Task: estimate the DFT-r2SCAN result for Zn2CaSrO4 (space group Pmn21, #31).
Answer: E_form -2.4 eV/atom